Calculated properties

With revTPSS, we obtain for orthorhombic CSi3O8 in Cmmm a conduction-band effective mass of 0.48 m_e. In experiments on Ge (Fd-3m), the shear modulus is 54.8 GPa, the Young's modulus is 132 GPa, the C11 is 124 GPa (diamond, 298 K, ultrasound), the C12 is 48 GPa (single crystal, 300 K), the C44 is 67.1 GPa (diamond structure) and the Poisson's ratio is 0.26 (diamond, 300 K). Calculations on alpha-germanium with PET-OMat-S (machine-learned potential) yield a Voigt–Reuss–Hill shear modulus of 41.93 GPa, an E_Hill of 100.5 GPa, an elastic stiffness constant C11 of 95.93 GPa, an elastic stiffness constant C12 of 35.32 GPa, an elastic stiffness constant C44 of 52.11 GPa and a Poisson's ratio (Voigt–Reuss–Hill average) of 0.198. Calculations on YNbO4 in P21 (+0.75% uniaxial strain along [001]) with DFT (PBEsol) yield a hole effective mass (harmonic mean over directions) of 1.754 m_e, an E_strain of 0.346 meV/atom and a uniaxial stress (tension positive) of 1.264 GPa. Calculations on trigonal ScInAlN3 in P3m1 with DFT (PBEsol) yield a conduction-band effective mass of 0.52 m_e. Calculations on RuFe2Ni in P4/mmm (at 20 GPa) with DFT-LDA yield a magnetization M of 1.08 μ_B/atom. With DFT (PBE), we obtain for Nb2S3Te in P3m1 an electronic density of states near the Fermi level (within about 0.2 eV) of 0.949 states/eV per atom. Calculations on tetragonal Ho4Ni3Al16 in P4/mmm with DFT (PBE) yield a unit-cell parameter a of 6.040 Å and a unit-cell parameter c of 11.07 Å. Calculations on tetragonal Ag2CoAl in P4/mmm (at p = 4 GPa) with DFT (PBEsol) yield a V/N of 13.9 Å3/atom.